DFT results

ferroelectric orthorhombic hafnium oxide, complex of F on the O site and F on the O site, charge -1, spin 1/2, on the O site with 3 Hf at a mean 2.10 Å and the O site with 4 Hf at a mean 2.18 Å, about C1 symmetry, nucleus: Hf with 5 O at 2.10 to 2.21 Å and 2 F at 2.12 to 2.20 Å, 3.44 Å from the atom with the most spin
functional: r2SCAN on HSE06 geometries
remark: hardly checked against measurements for such a metal; this charge is never the stable one; the electron may be partly the host's own; the orbital term is left out, and may be large; the isotropic part lacks core polarization
isotropic ¹⁷⁷Hf hyperfine coupling a: 45.0 MHz
axial ¹⁷⁷Hf hyperfine coupling b (A∥ = a + 2b): -3.84 MHz